We ran r2SCAN meta-GGA on Y5Ir2 (C2/c) and found that its DOS within ~0.4 eV of EF is 0.935 states/eV per atom.